First-principles data

At the r²SCAN+rVV10 level, MnS$_{2}$ (No. 166) shows a net magnetic moment of 0.0 μB/atom.
According to r²SCAN with HSE06 band edges, substitutional Ge on the Sb site (GeSb) in Pa$_{3}$Rh$_{3}$Sb$_{4}$ (No. 220) (in the growth that favours it most) has a formation energy with Fermi level at valence band top (charge 0) of 0.65 eV and a formation energy with Fermi level at valence band top (charge -1) of 0.66 eV.
At the r²SCAN+rVV10 with HSE06 band edges level, a Tl interstitial (Tl$_{i}$) in Tl$_{2}$HfSe$_{3}$ (No. 11) (in the growth that favours it most) (remark: further charges may be stable) shows a formation energy with Fermi level in mid gap of 1.40 eV.
According to DFT (r2SCAN), a dilute solid solution of gold in hexagonal Mn$_{3}$Sn (remark: it replaces Sn) has a heat of solution at saturation of 0.47 eV and a change of volume of -2.3 Å³ per solute atom.
According to r²SCAN+rVV10, the (001) surface of tetragonal CsAuI$_{3}$ perovskite (No. 139) (a half layer of Cs termination above I, from the bulk band edges) has an electron affinity of 4.3 eV.
According to r²SCAN+rVV10 with HSE06 band edges, substitutional F on the Te site (FTe) in ordered Mg$_{0.75}$Cd$_{0.25}$Te (No. 215) (in the growth that favours it most) has a formation energy with Fermi level in mid gap of 1.83 eV.
At the r²SCAN with HSE06 band edges level, a Mg vacancy (VMg) in Mg$_{2}$SnSiP$_{4}$ (No. 82) (site 2c at 0 0.5 0.25) (remark: further charges may be stable) shows a zero phonon line (electron capture at charge -1) of 1.18 eV, a relaxation energy (electron capture at charge -1) of 0.19 eV, a mean phonon energy (electron capture at charge -1) of 35 meV, a lower bound on the Huang Rhys factor (electron capture at charge -1) of 5.3, a classical barrier to nonradiative capture (electron capture at charge -1) of 1.32 eV and an emission peak if radiative (electron capture at charge -1) of 0.99 eV.
According to r²SCAN with HSE06 band edges, P on Si's site in NaLi3SiO4 (I41/a) (in the growth that favours it most) (remark: further charges may be stable) has a formation energy with Fermi level in mid gap of -0.49 eV.
At the DFT (r2SCAN) level, the (112) surface of YZnSn$_{2}$ (No. 129) (Sn termination above Y$_{2}$Zn$_{2}$Sn$_{2}$) shows a tensile surface stress averaged over directions of 1.4 N/m.
At the DFT (r2SCAN) level, the (10-10) surface of Ti$_{6}$N (No. 162) (2 Ti termination above Ti$_{2}$N) shows a surface energy of 2.0 J/m2.
According to DFT (r2SCAN), the complex formed by substitutional Sr on the Zr site and an O vacancy (SrZr–VO) in monoclinic ZrO$_{2}$ (remark: the host may rearrange around Sr_Zr–v_O(+2)) has a transition level above valence band (+2/0) of 0.11 eV.
At the DD-RSH-CAM level, H at an interstitial site (H$_{i}$) in pyrochlore-type Sc$_{2}$Si$_{2}$O$_{7}$ shows a transition level above valence band (+1/-1) of 4.98 eV and a transition level below conduction band (+1/-1) of 2.27 eV.
At the r²SCAN with HSE06 band edges level, Al vacancy in delafossite AgAlO2 (R-3m) (in equilibrium with the phases into which the crystal would decompose) (remark: further charges may be stable) shows a formation energy with Fermi level in mid gap of 4.33 eV.
At the DFT (r2SCAN) level, the (101) surface of FeNiRh$_{4}$Al$_{2}$ (No. 123) (a half layer of FeNi termination above 2 Rh) shows a work function of 4.2 eV.
According to hybrid DFT (HSE06), the (0001) surface of PbSb2O6-type CaSb$_{2}$O$_{6}$ (a half layer of Ca termination above 3 O, from the bulk band edges) has an ionization energy of 6.7 eV.
At the r²SCAN+rVV10 with HSE06 band edges level, a S antisite on the As site (SAs) in InAsS$_{3}$ (No. 62) (in the growth that favours it most) shows a formation energy with Fermi level in mid gap of 0.90 eV.